{"compound": "RuNi2Si6", "space_group": "Immm", "method": "DFT-PBE", "lattice parameter along the a axis [Å]": 3.849, "unit cell dimension b [Å]": 5.574, "lattice parameter c [Å]": 11.69, "crystal density [g cm⁻³]": 5.123, "mean nearest-neighbour distance [Å]": 2.367, "minimum nearest-neighbour distance [Å]": 2.355}
{"compound": "anti-PbCl2-type Cs2Se(0 0 1) slab", "system": "21.4 Å thick film", "method": "HSE06@PBE", "CBM depth below vacuum [eV]": 1.08}
{"compound": "GeS2", "system": "2D sheet", "method": "DFT-PBEsol", "CBM depth below vacuum [eV]": 4.16}
{"compound": "VTaSe4(0 1 0) slab", "space_group": "Cmmm", "system": "8.9 Å thick film", "method": "DFT-PBEsol", "magnetic moment per atom [Bohr magnetons per atom]": 0.30}
{"compound": "Si5C", "space_group": "I-4m2", "system": "(100) surface, 7.1 Å film, hydrogen-capped", "method": "DFT-PBE", "CBM depth below vacuum [eV]": 3.93}
{"compound": "ordered W0.25Mo0.75S0.25Se1.75", "space_group": "P3m1", "system": "neutral interstitial Cu (Cu(i)), 36-atom supercell, referenced to the pure elements", "method": "PET-OMat-S (machine-learned potential)", "remark": "doubtful: it includes the strain energy of another functional's geometry", "defect formation enthalpy ΔH_f [eV]": 1.26}
{"compound": "Ta3Ti", "space_group": "Fm-3m", "system": "neutral Ti vacancy, 32-atom cell", "method": "DFT-PBE", "average outward displacement of the defect's nearest neighbors [Å]": -0.168, "largest displacement magnitude among host-lattice atoms [Å]": 0.168}
{"compound": "In", "system": "slab cut parallel to the (110) plane, thickness ≈ 10 Å", "method": "DFT-PBEsol", "DOS near E_F (about ±0.2 eV) [states/eV per atom]": 0.467}
{"compound": "Co", "space_group": "Fm-3m", "method": "vdW-DF-cx", "magnetic moment per atom [Bohr magnetons per atom]": 1.58, "experiment": "saturation moment per atom 1.75 μB (fcc)"}
{"compound": "ordered InP0.8Sb0.2", "space_group": "R3m", "method": "PET-OMAD-S+D3(BJ) (machine-learned potential)", "incompressibility [GPa]": 63}
{"compound": "PdPTe(0 1 0) slab", "space_group": "Cm", "system": "9.1 Å thick film", "method": "DFT-PBE", "remark": "doubtful: it includes the strain energy of another functional's geometry", "E_surf [J/m^2]": 0.50}
{"compound": "PbGeSi", "space_group": "C2", "method": "DFT-PBEsol", "DOS near E_F (about ±0.4 eV) [states/eV per atom]": 0.303}
{"compound": "InSe", "space_group": "R3m", "system": "sheet, 2 layers", "method": "PBE+D3(BJ)", "ionization potential (IP) [eV]": 5.63}
{"compound": "ZrSnS2Se2", "space_group": "Pm", "system": "2D sheet, 1L nanosheet", "method": "r2SCAN+D3(BJ)", "cleavage energy E_cl [J/m^2]": 0.30}
{"compound": "Pb3ZrTi2O9", "space_group": "Cmm2", "system": "Sb substituting for Ti, 1 in 4", "method": "MACE-MPA-0 (machine-learned potential)", "energy of substitution [eV]": 5.81}
{"compound": "TaWSe4", "system": "neutral W vacancy (V(W)) in a sheet, 36-atom supercell, referenced to the pure elements", "method": "DFT-PBE", "defect formation enthalpy ΔH_f [eV]": 3.89}
{"compound": "CaSiGe", "space_group": "R3m", "system": "(11-20) surface, 5.8 Å film", "method": "DFT-PBEsol", "E_surf [J/m^2]": 0.94}
{"compound": "Ga2S3(1 0 0) slab", "space_group": "Imm2", "system": "5.4 Å thick film", "method": "PBEsol+D3", "calculated energy band gap [eV]": 1.97, "experiment": "bulk Ga2S3 (α, monoclinic, Cc): optical gap 3.44 eV"}
{"compound": "C", "space_group": "R-3m", "system": "2D sheet, 4-layer stack", "method": "optB86b-vdW", "remark": "doubtful; without LO-TO splitting", "top zone-centre optical mode [1/cm]": 1564}
{"compound": "Si3C(1 0 0) slab", "space_group": "Pmn21", "system": "10.0 Å thick film", "method": "PET-OMat-S (machine-learned potential)", "E_surf [J/m^2]": 1.22}
{"compound": "Zr2NiP(0 1 0) slab", "space_group": "P21/m", "system": "7.3 Å thick film", "method": "DFT-PBE", "DOS near E_F (about ±0.2 eV) [states/eV per atom]": 0.928}
{"compound": "Cs2PtCl3I3", "space_group": "R3m", "method": "DFT-PBEsol", "remark": "doubtful: it includes the strain energy of another functional's geometry", "heat of formation [eV per atom]": -1.31}
{"compound": "Na2SiO3", "space_group": "Cmc21", "system": "P replacing O (P(O)) (4-fold site), 1 out of 18", "method": "DFT (LDA)", "calculated largest gap near E_F [eV]": 2.312, "calculated occupied-unoccupied gap [eV]": 0.564}
{"compound": "Hf4C3N", "space_group": "R-3m", "system": "(11-20) surface, 6.6 Å film", "method": "DFT-PBE", "mean nearest-neighbour distance [Å]": 2.139, "slab thickness between the outermost nuclei [Å]": 4.758, "minimum nearest-neighbour distance [Å]": 2.108}